crystal  symmetry  method  result
C30H18F12N6P2RhS6  C2/m  r2SCAN+rVV10  electrons per atom (filled shells, F 2p) 5.4; band centre from the valence band top (filled shells, F 2p) -6.36 eV
C13H14N2O2  P-1  r2SCAN+rVV10  electrons per atom (filled shells, N 2p) 3.2; band centre from the valence band top (filled shells, N 2p) -3.80 eV
La4NiSb  P21/m  DFT-r2SCAN  electrons per atom (filled shells, La 5d) 2.2; band centre from the Fermi level (filled shells, La 5d) -1.60 eV; electrons per atom (filled shells, La 4f) 0.1; band centre from the Fermi level (filled shells, La 4f) -1.42 eV; electrons per atom (filled shells, Ni 3d) 8.8; band centre from the Fermi level (filled shells, Ni 3d) -2.25 eV
Li3La2CeS6  C2/m  DFT-r2SCAN  electrons per atom (filled shells, La 5d) 1.7; electrons per atom (filled shells, La 4f) 0.2; band centre from the valence band top (filled shells, La 4f) -2.64 eV; electrons per atom (filled shells, Ce 5d) 1.8; electrons per atom (filled shells, Ce 4f) 1.2; band centre from the valence band top (filled shells, Ce 4f) -0.30 eV
V3Cr2Ga3  Imm2  DFT-r2SCAN  electrons per atom (filled shells, V 3d) 4.0; band centre from the Fermi level (filled shells, V 3d) -1.58 eV; electrons per atom (filled shells, Cr 3d) 5.1; band centre from the Fermi level (filled shells, Cr 3d) -2.24 eV; electrons per atom (filled shells, Ga 4s) 1.1; band centre from the Fermi level (filled shells, Ga 4s) -7.15 eV
Ba3EuNb2O9  P-3m1  DFT-r2SCAN  electrons per atom (filled shells, Nb 4d) 2.6; band centre from the Fermi level (filled shells, Nb 4d) -6.40 eV; electrons per atom (filled shells, O 2p) 5.0; band centre from the Fermi level (filled shells, O 2p) -5.03 eV
Cs3Tl3PbCl8  R-3m  r2SCAN+rVV10  electrons per atom (filled shells, Cs 5p) 6.0; band centre from the valence band top (filled shells, Cs 5p) -6.74 eV; electrons per atom (filled shells, Tl 6s) 2.0; band centre from the valence band top (filled shells, Tl 6s) -2.86 eV; electrons per atom (filled shells, Tl 6p) 0.7; electrons per atom (filled shells, Pb 6s) 2.0
Nb5CrRu4  P4/mmm  DFT-r2SCAN  electrons per atom (filled shells, Nb 4d) 4.1; band centre from the Fermi level (filled shells, Nb 4d) -3.12 eV; electrons per atom (filled shells, Cr 3d) 5.2; band centre from the Fermi level (filled shells, Cr 3d) -1.81 eV; electrons per atom (filled shells, Ru 4d) 7.2; band centre from the Fermi level (filled shells, Ru 4d) -3.33 eV
SrLaMo2O8  I-4  r2SCAN+U  electrons per atom (filled shells, O 2p) 4.8; band centre from the valence band top (filled shells, O 2p) -4.56 eV
AgBi2PtO6  R3  DFT-r2SCAN  electrons per atom (filled shells, Ag 4d) 9.8; band centre from the Fermi level (filled shells, Ag 4d) -2.53 eV; electrons per atom (filled shells, Bi 6s) 1.7; band centre from the Fermi level (filled shells, Bi 6s) -9.24 eV; electrons per atom (filled shells, Bi 6p) 1.3; band centre from the Fermi level (filled shells, Bi 6p) -4.75 eV
Ac4Ir2S  R-3m  r2SCAN+rVV10  electrons per atom (filled shells, Ac 6d) 2.0; band centre from the Fermi level (filled shells, Ac 6d) -2.60 eV; electrons per atom (filled shells, Ac 5f) 0.3; band centre from the Fermi level (filled shells, Ac 5f) -2.38 eV; electrons per atom (filled shells, Ir 5d) 8.0; band centre from the Fermi level (filled shells, Ir 5d) -2.45 eV
LaCu2GaSi  P4/nmm  DFT-r2SCAN  electrons per atom (filled shells, La 5d) 2.3; band centre from the Fermi level (filled shells, La 5d) -2.51 eV; electrons per atom (filled shells, La 4f) 0.2; band centre from the Fermi level (filled shells, La 4f) -1.91 eV; electrons per atom (filled shells, Cu 3d) 9.7; band centre from the Fermi level (filled shells, Cu 3d) -3.43 eV